{"formula": "copper (Cu)", "sg": "No. 225", "case": "ordered P-for-Cu substitution (1 per 16 Cu sites), neutral Im-3m Cu₁₅P cell, [110] uniaxial tensile loading, all other stresses relaxed to zero", "xc": "DFT-r2SCAN", "d(Cu–P) of the most stretched bond at tensile strain ε = 0% [Å]": 2.533, "d(Cu–P) of the most stretched bond at tensile strain ε = 1% [Å]": 2.565, "d(Cu–P) of the most stretched bond at tensile strain ε = 2.5% [Å]": 2.616, "d(Cu–P) of the most stretched bond at tensile strain ε = 5% [Å]": 2.701, "d(Cu–P) of the most stretched bond at tensile strain ε = 6.2% [Å]": 2.742, "d(Cu–P) of the most stretched bond at tensile strain ε = 7.5% [Å]": 2.783}